Calculated properties

thermal ALD of Cu on Cu(111) from Cu(P(CH3)3)Cp, then O2, then NH3, doses: 10 Pa for 2 s then 100 Pa for 10 s then 100 Pa for 10 s, with 5 s purges by a mean-field microkinetic model on rev-vdW-DF2 (worse than guessing on published processes) (remark: this model missed its lab check; the precursor already loosens a ligand as it lands; the model has no sink for the precursor's carbon, so any that stays limits growth; saturation is unsure, as dense layers rebuild the surface; the precursor may go on decomposing, so the real window may end far lower; the film may be impure) -> lower limit of the ALD temperature window (scanned from 50 to 400 °C) 325 °C
hafnon (hafnium silicate), Ge atom occupying a Hf lattice site, M_tot = 1 μ_B at q = -1, M_tot = 0 μ_B at q = -2 by DFT-HSE06 (remark: one charge is never the lowest (negative U); such barriers missed their lab check, and real ones can be far lower) -> classical barrier to electron trapping by the defect in charge state -1, from configuration-coordinate curves 0.57 eV, ΔEb for e⁻ capture (Marcus), initial charge state -1 0.71 eV, classical barrier for hole capture at charge state -2 (configuration-coordinate diagram) 2.28 eV, non-radiative hole-capture barrier by Marcus theory, starting from charge state -2 1.10 eV
the reaction MoH2(EtCp)2* → MoH(EtCp)2* + H* on Mo(110) by rev-vdW-DF2 (remark: this method missed its lab check; an adsorbate's ring lies on the surface, and has nearly left its metal; it probably has a faster way to split) -> Ea from the adsorbed reactant 0.16 eV
amorphous InGaZnO_x (In/Ga/Zn molar ratio 4/2/3), In atom (bonded to 5 O; 3.53 Å from the defect) at an O vacancy holding one H (charge -1; as H on metal; the missing O was bonded to 1 In, 1 Ga and 1 Zn; nearest metals Ga at 1.8 Å, Zn at 2.5 Å, In at 2.6 Å, Zn at 3.0 Å and In at 3.5 Å) by DFT-r2SCAN (remark: not checked against measurements; a learned potential made the glass; it may ionize in a larger cell; metals trap two of the electrons, and in HSE06 such forms are almost never as stable as charge +1; without the cell's charged background, about 0.2 eV higher per unit of positive charge; with the core hole its sign may differ) -> ΔEB(In 1s, initial state) with respect to the pristine-film In average -0.01 eV, initial-state indium 1s core-electron binding energy minus that of the same atom without the defect 0.10 eV
Br-doped ZnTe (F-43m, 6.25% of Te sites substituted, 1.1×10²¹ cm⁻³), periodically arranged neutral impurities, cell dimensions from r2SCAN+rVV10 for the undoped crystal, no spin-orbit interaction by LAK on r2SCAN geometries (remark: not checked against measurements; the sampled k-points may miss some valleys) -> penetration of the Fermi level into the conduction band of the impurity-free host with as many electrons in a uniform positive background 0.570 eV
amorphous In-Zn-O with In:Zn = 5:1, O atom (bonded to 4 In; 3.10 Å from the defect) at an O vacancy (charge 0; the missing O was bonded to 3 In; nearest metals In at 1.7 Å, In at 1.8 Å, In at 2.1 Å, In at 3.5 Å and In at 3.8 Å) by HSE06 on r2SCAN geometries (remark: such values missed their lab check; a learned potential made the glass; it may ionize in a larger cell) -> ¹⁷O quadrupole coupling constant (C_Q) -2.60 MHz
gaseous B(PH3), name: (phosphine)boron by binary-encounter-Bethe (BEB) theory on G0W0 levels//ωB97X-D3(BJ) (remark: this method missed its lab check; a ground state's spin is unsure) -> maximum total ionisation cross section by electron impact 8.03 Å²
amorphous In-Ga-Zn oxide (In:Ga:Zn = 1:4:1), O atom (bonded to 1 In and 2 Ga at 1.87 to 2.18 Å), defect-free, quenched sample 5 by DFT-r2SCAN (remark: such values missed their lab check; a learned potential made the glass) -> ¹⁷O quadrupole coupling constant (C_Q) 5.63 MHz, η (EFG) 0.34